Within harmonic transition-state theory on RPBE//rev-vdW-DF2, the reaction MoH2Cp2* → MoHCp2* + H* on Si-terminated tetragonal MoSi2(112) precovered with 4.8 I per nm² (1.65 nm² cell) (remark: the surface itself rearranges; the layer rearranges into a higher form than its reference, and a lower one may exist; any barrier to entering the layer is left out; may be too fast, as any rise to the separated fragments isn't counted) is found to have a log10 γ (reaction probability per gas-phase collision with the surface, no blocking by the layer, 300 °C) of -28.2.

bond cleavage in (CH₃)₃CNH₂* to yield CH₃C(CH₂)(CH₃)NH₂* and H* on Mo(110) with an acetylacetonate adlayer of 2.3 ligands nm⁻² (1.75 nm² cell, acac: acetylacetonate) was studied in harmonic transition-state theory on rev-vdW-DF2 (remark: this method missed its lab check on clean surfaces' barriers; the layer has a lower arrangement that the search missed; any barrier to entering the layer is left out; may be too fast, as any rise to the separated fragments isn't counted), where its log10 γ (reaction probability per gas-phase collision with the surface, no blocking by the layer, 300 °C) equals -2.9.

Within harmonic transition-state theory on r2SCAN+rVV10//rev-vdW-DF2, the reaction Ru(cymene)(chd)* → Ru(chd)* + cymene* on Ru(10-15) precovered with 5.9 NH per nm² (1.69 nm² cell, chd: 1,3-cyclohexadiene, cymene: p-cymene) (remark: the same calculation in rev-vdW-DF2 missed its lab check on clean surfaces' barriers; the barrier may be far too high, as the path may not begin at the reactant's lowest pose; the layer rearranges into a higher form than its reference, and a lower one may exist; the search may have missed a lower arrangement of the layer; may be too fast, as any rise to the separated fragments isn't counted) is found to have a log10 γ (reaction probability per gas-phase collision with the surface, no blocking by the layer, 300 °C) of 0.0.

the reaction NiCp(NO)* → Ni(Cp)* + NO* on Al/Ni-terminated NiAl(110) precovered with 10.7 H per nm² (0.94 nm² cell) was studied in harmonic transition-state theory on RPBE//rev-vdW-DF2 (remark: the barrier may be too high, as the path starts above the reactants' lowest state; the layer rearranges into a higher form than its reference, and a lower one may exist; may be too fast, as any rise to the separated fragments isn't counted), where its log10 γ (reaction probability per gas-phase collision with the surface, no blocking by the layer, 300 °C) equals -11.8.

Co(CO)₃(NO)* → Co(CO)₃* + NO* on CH₃-precovered (5.1 nm⁻²) Co/Si-terminated CoSi(100) (1.17 nm² cell) was studied in harmonic transition-state theory on r2SCAN+rVV10//rev-vdW-DF2 (remark: the same calculation in rev-vdW-DF2 missed its lab check on clean surfaces' barriers; the barrier may be too high, as the path starts above the reactants' lowest state; the saddle has no imaginary mode on a rigid slab; the surface itself rearranges; the layer rearranges into a higher form than its reference, and a lower one may exist; any barrier to entering the layer is left out; the slab's lower magnetic state isn't used; may be too fast, as any rise to the separated fragments isn't counted; further bonds break past the saddle), where its log10 γ (reaction probability per gas-phase collision with the surface, no blocking by the layer, 300 °C) equals 0.0.

the reaction CH3CH(CH3)OH* → CH3CH(CH2)OH* + H* on Rh(111) precovered with 6.0 Cl per nm² (1.01 nm² cell) was studied in harmonic transition-state theory on optB88-vdW//rev-vdW-DF2 (remark: the same calculation in rev-vdW-DF2 missed its lab check on clean surfaces' barriers; any barrier to entering the layer is left out; may be too fast, as any rise to the separated fragments isn't counted), where its log10 γ (reaction probability per gas-phase collision with the surface, no blocking by the layer, 300 °C) equals -3.7.

Within harmonic transition-state theory on r2SCAN+rVV10//rev-vdW-DF2, the conversion of one adsorbed N₂H₄ to 2 adsorbed NH₂ species on the iridium (111) surface precovered by CH₂CHCH₂ at an areal density of 2.9 per nm² (1.03 nm² cell) (remark: the same calculation in rev-vdW-DF2 missed its lab check on clean surfaces' barriers; the layer rearranges into a higher form than its reference, and a lower one may exist; any barrier to entering the layer is left out) is found to have a log10 γ (reaction probability per gas-phase collision with the surface, no blocking by the layer, 300 °C) of 0.0.

H loss from CoH(PF₃)₄* to give Co(PF₃)₄* and H* on the Si-terminated (111) facet of CoSi₂ already carrying 5.4 Cl adatoms per nm² (1.49 nm² cell) was studied in harmonic transition-state theory on RPBE//rev-vdW-DF2 (remark: only an estimate, as no saddle converged; may be too fast, as any rise to the separated fragments isn't counted), where its log10 γ (reaction probability per gas-phase collision with the surface, no blocking by the layer, 300 °C) equals -17.1.

the reaction Ni(tmeda)Cl2* → NiCl2* + tmeda* on Ni/Si-terminated NiSi(111) precovered with 2.6 H per nm² (1.54 nm² cell, tmeda: tetramethylethylenediamine) was studied in harmonic transition-state theory on optB88-vdW//rev-vdW-DF2 (remark: the same calculation in rev-vdW-DF2 missed its lab check on clean surfaces' barriers; the path may rise further; any barrier to entering the layer is left out; only an estimate, as no saddle converged; may be too fast, as any rise to the separated fragments isn't counted), where its log10 γ (reaction probability per gas-phase collision with the surface, no blocking by the layer, 300 °C) equals 0.0.

Within harmonic transition-state theory on RPBE//rev-vdW-DF2, the reaction SiH3CH3* → SiH2CH3* + H* on Si-terminated PtSi(011) (axes b < a < c) precovered with 5.1 F per nm² (1.58 nm² cell) (remark: any barrier to entering the layer is left out) is found to have a log10 γ (reaction probability per gas-phase collision with the surface, no blocking by the layer, 300 °C) of -11.2.

Within harmonic transition-state theory on r2SCAN+rVV10//rev-vdW-DF2, the reaction CO* → C* + O* on Si-terminated NiSi2(111) precovered with 7.8 CO per nm² (1.15 nm² cell) (remark: the same calculation in rev-vdW-DF2 missed its lab check on clean surfaces' barriers; the layer has a lower arrangement that the search missed; the surface itself rearranges; the layer is metastable) is found to have a log10 γ (reaction probability per gas-phase collision with the surface, no blocking by the layer, 300 °C) of -12.7.

Within harmonic transition-state theory on RPBE//rev-vdW-DF2, I loss from NbI₅* to give NbI₄* and I* on the Si-terminated (10-12) facet of NbSi₂ already carrying 7.8 Cl adatoms per nm² (1.53 nm² cell) (remark: the layer has a lower arrangement that the search missed; the surface itself rearranges; counts from the reactant's rearranged layer; the top may be too high, as its layer is in a higher form than the reactant's; any barrier to entering the layer is left out; no saddle, as the path falls straight to the products; may be too fast, as any rise to the separated fragments isn't counted) is found to have a log10 γ (reaction probability per gas-phase collision with the surface, no blocking by the layer, 300 °C) of -12.4.

the reaction AlH3(N(CH3)3)* → AlH3* + N(CH3)3* on Al-terminated γ-TiAl(110) precovered with 8.8 CH3 per nm² (1.37 nm² cell) was studied in harmonic transition-state theory on rev-vdW-DF2 (remark: this method missed its lab check on clean surfaces' barriers; the surface itself rearranges; counts from the reactant's rearranged layer; the search may have missed a lower arrangement of the layer; may include a further rebuilding of the surface; the layer is metastable; only an estimate, as no saddle converged; may be too fast, as any rise to the separated fragments isn't counted), where its log10 γ (reaction probability per gas-phase collision with the surface, no blocking by the layer, 300 °C) equals 0.0.

the reaction Sc(MeCp)3* → Sc(cyclo[C(CH2)CHCHCHCH])(MeCp)2* + H* on Al/Sc-terminated Al3Sc(111) precovered with 2.0 (MeCp) per nm² (2.03 nm² cell) was studied in harmonic transition-state theory on rev-vdW-DF2 (remark: this method missed its lab check on clean surfaces' barriers; the surface itself rearranges; any barrier to entering the layer is left out; may be too fast, as any rise to the separated fragments isn't counted), where its log10 γ (reaction probability per gas-phase collision with the surface, no blocking by the layer, 300 °C) equals -5.5.

Within harmonic transition-state theory on r2SCAN+rVV10//rev-vdW-DF2, the reaction WO2Cl2* → WO2Cl* + Cl* on Si-terminated tetragonal WSi2(112) precovered with 5.6 I per nm² (1.24 nm² cell) (remark: the same calculation in rev-vdW-DF2 missed its lab check on clean surfaces' barriers; the saddle has no imaginary mode on a rigid slab; the surface itself rearranges; counts from the reactant's rearranged layer; the top may be too high, as its layer is in a higher form than the reactant's; may include a further rebuilding of the surface; may be too fast, as any rise to the separated fragments isn't counted) is found to have a log10 γ (reaction probability per gas-phase collision with the surface, no blocking by the layer, 300 °C) of 0.0.

the reaction Cu(hfac)(cod)* → Cu(cyclo[CH2CH2CHCHCH2CHCHCH])(hfac)* + H* on Al-terminated θ-CuAl2(001) precovered with 1.6 CH3CH(CH2)CH3 per nm² (1.83 nm² cell, cod: 1,5-cyclooctadiene, hfac: hexafluoroacetylacetonate) was studied in harmonic transition-state theory on r2SCAN+rVV10//rev-vdW-DF2 (remark: the same calculation in rev-vdW-DF2 missed its lab check on clean surfaces' barriers; the layer has a lower arrangement that the search missed; may be too fast, as any rise to the separated fragments isn't counted), where its log10 γ (reaction probability per gas-phase collision with the surface, no blocking by the layer, 300 °C) equals 0.0.

Within harmonic transition-state theory on rev-vdW-DF2, the reaction AlH2(iPr-amd)* → AlH2* + iPr-amd* on Al/Co-terminated CoAl(110) (iPr-amd: N,N'-diisopropylacetamidinate) (remark: this method missed its lab check on barriers; only an estimate, as no saddle converged; further bonds break past the saddle) is found to have a log10 of the reactive sticking coefficient at 300 °C of -0.4.

Within harmonic transition-state theory on RPBE//rev-vdW-DF2, Cl loss from TaCl₅* to give TaCl₄* and Cl* on the Si-terminated (10-12) facet of TaSi₂ already carrying 17.7 Ta adatoms per nm² (1.53 nm² cell) (remark: the layer has a lower arrangement that the search missed; the surface itself rearranges; may be too fast, as any rise to the separated fragments isn't counted) is found to have a log10 of the reactive sticking coefficient at 300 °C of 0.0.

Within harmonic transition-state theory on r2SCAN+rVV10//rev-vdW-DF2, the reaction TiCpCl3* → TiCpCl2* + Cl* on Si-terminated C54-TiSi2(111) precovered with 17.6 Ti per nm² (1.36 nm² cell) (remark: the same calculation in rev-vdW-DF2 missed its lab check on clean surfaces' barriers; may be too fast, as any rise to the separated fragments isn't counted) is found to have a log10 of the reactive sticking coefficient at 300 °C of 0.0.

the splitting of Al(C₂H₅)₃* into Al(C₂H₅)₂* and C₂H₅* on the aluminum-terminated (110) face of Al₃Ta already carrying 17.9 adsorbed tantalum atoms per square nanometer (1.4 nm² cell) was studied in harmonic transition-state theory on optB88-vdW//rev-vdW-DF2 (remark: the same calculation in rev-vdW-DF2 missed its lab check on clean surfaces' barriers; no saddle, as the path falls straight to the products; may be too fast, as any rise to the separated fragments isn't counted), where its log10 of the reactive sticking coefficient at 300 °C equals 0.0.

Within harmonic transition-state theory on optB88-vdW//rev-vdW-DF2, the reaction AlH3(N(CH3)3)* → AlH2(N(CH3)3)* + H* on Al/Ir-terminated IrAl(110) precovered with 6.8 Cl per nm² (1.02 nm² cell) (remark: the same calculation in rev-vdW-DF2 missed its lab check on clean surfaces' barriers; the saddle has no imaginary mode on a rigid slab; any barrier to entering the layer is left out; may be too fast, as any rise to the separated fragments isn't counted) is found to have a log10 γ (reaction probability per gas-phase collision with the surface, no blocking by the layer, 300 °C) of 0.0.

the reaction Ni(CO)4* → Ni(CO)3* + CO* on Ni-terminated δ-Ni2Si(100) (axes b < a < c) precovered with 5.7 CH3 per nm² (1.05 nm² cell) was studied in harmonic transition-state theory on r2SCAN+rVV10//rev-vdW-DF2 (remark: the same calculation in rev-vdW-DF2 missed its lab check on clean surfaces' barriers; the layer rearranges into a higher form than its reference, and a lower one may exist; the saddle is mainly another motion than the bond's breaking; may be too fast, as any rise to the separated fragments isn't counted), where its log10 γ (reaction probability per gas-phase collision with the surface, no blocking by the layer, 300 °C) equals 0.0.

Within harmonic transition-state theory on rev-vdW-DF2, Al(C₂H₅)₃* → Al(C₂H₅)₂* + C₂H₅* on CH₂CHCH₂-precovered (3.0 nm⁻²) Al/Rh-terminated RhAl(110) (1.01 nm² cell) (remark: this method missed its lab check on clean surfaces' barriers; the barrier may be too high, as the path starts above the reactants' lowest state; no saddle was found on the path; may be too fast, as any rise to the separated fragments isn't counted) is found to have a log10 γ (reaction probability per gas-phase collision with the surface, no blocking by the layer, 300 °C) of -2.3.

Within harmonic transition-state theory on r2SCAN+rVV10//rev-vdW-DF2, Cl loss from MoOCl₄* to give MoOCl₃* and Cl* on the Si-terminated (110) facet of Mo₃Si already carrying 5.2 I adatoms per nm² (1.35 nm² cell) (remark: the same calculation in rev-vdW-DF2 missed its lab check on clean surfaces' barriers; any barrier to entering the layer is left out; only an estimate, as no saddle converged; may be too fast, as any rise to the separated fragments isn't counted) is found to have a log10 γ (reaction probability per gas-phase collision with the surface, no blocking by the layer, 300 °C) of 0.0.

adsorbed Ti(CH₃)Cl₃ splitting into adsorbed TiCl₃ and adsorbed CH₃ on the Al-terminated (110) facet of Al₃Ti, precovered with 7.1 CH₃ nm⁻² (1.4 nm² cell) was studied in harmonic transition-state theory on RPBE//rev-vdW-DF2 (remark: the layer has a lower arrangement that the search missed; the saddle has no imaginary mode on a rigid slab; the program warned about an electronic state; the search may have missed a lower arrangement of the layer; the layer is metastable; a lower path may have been missed; may be too fast, as any rise to the separated fragments isn't counted), where its log10 γ (reaction probability per gas-phase collision with the surface, no blocking by the layer, 300 °C) equals -24.7.